At the HSE06 on r2SCAN geometries level, an In atom (with a share of the trapped electrons; neighbours O at 2.06, 2.31, 2.31 and 2.38 Å; nearest metal Zn at 2.86 Å; 1.63 Å from the defect) at an O vacancy (charge 0; the missing O was bonded to 3 In and 1 Zn; nearest metals Zn at 1.6 Å, In at 1.6 Å, In at 2.3 Å, In at 2.5 Å and Ga at 3.6 Å) in InGaZnO4 in the amorphous phase (remark: such values missed their lab check, which had only other elements; a learned potential made the glass) shows a ¹¹⁵In NQCC (C_Q) of -350 MHz and an asymmetry parameter of the nuclear quadrupole interaction of 0.53.